With r²SCAN+rVV10, we obtain for Hg3In2S6 (space group No. 146) an occupied S 3p band center relative to the valence band maximum of -2.45 eV.